Simulation summary

DFT-r2SCAN run on AgLi2Se4U (space group P2/m, no. 10) finished: max. atomic-sphere spin moment ms = 1.66 μB
r2SCAN+rVV10 run on Ag(NO3)2 (space group C2/c) finished: average Bader charge of Ag = 1.12 e, average Bader charge of N = 0.92 e, average Bader charge of O = -0.49 e
r2SCAN+rVV10 run on Rb2AcScS4 (space group P2/m) finished: mean Bader basin volume V_Bader of Rb = 28.1 Å^3, mean Bader basin volume V_Bader of Sc = 11.1 Å^3, mean Bader basin volume V_Bader of Ac = 24.4 Å^3, mean Bader basin volume V_Bader of S = 33.8 Å^3
DFT-r2SCAN run on Ga3La6Ru (space group P21/c, no. 14) finished: DOS at the Fermi level = 0.72 per eV per atom
r2SCAN+rVV10 run on C9H25NOPbSi2 (space group P-1, no. 2) finished: energy offset between the first and second valence bands = 0.01 eV
DFT-r2SCAN run on CSc2SnY (space group P4/mmm, no. 123) finished: compression modulus = 99 GPa
DFT-r2SCAN run on LaP2Pd8 (space group C2/m, no. 12) finished: ε2^inter(0.5 eV) = 63, ε2^inter(0.75 eV) = 48, ε2^inter(1 eV) = 42, ε2^inter(1.25 eV) = 32, ε2^inter(1.5 eV) = 26, ε2^inter(2 eV) = 19
r2SCAN+U run on cubic O3PbV finished: V spin moment magnitude (with SOC) = 0.93 μB, total spin magnetic moment with spin-orbit coupling = 1.00 μB per formula unit
DFT-r2SCAN run on Cu2IrZn (space group I-4m2, no. 119) finished: volume-normalised absorption cross-section of a small spherical particle in water over 400–700 nm = 16 μm²/μm³, volume-normalised absorption cross-section of a small spherical particle in water over 700–1350 nm = 5.0 μm²/μm³
DFT-r2SCAN run on AlGaNbZn (space group I-4m2, no. 119) finished: ε2^inter(0.5 eV) = 8.6, ε2^inter(0.75 eV) = 19, ε2^inter(1 eV) = 26, ε2^inter(1.25 eV) = 19, ε2^inter(1.5 eV) = 9.6, ε2^inter(2 eV) = 18
DFT-r2SCAN run on AlFeZn2 (space group I4/mmm, no. 139) finished: absorptive part ε2 of the interband dielectric function averaged from 800 to 2500 nm = 28
DFT-r2SCAN run on CuHfLiS2Se (space group Cmcm, no. 63) finished: electron DOS mass mde = 0.99 mₑ, effective DOS Nc (T = 300 K) = 2.5e+19 per cm³, energy difference between the first and second conduction bands = 0.00 eV, mh = 0.51 mₑ, valence-band density-of-states effective mass = 1.0 mₑ, effective density of states in the valence band at 300 K = 2.5e+19 per cm³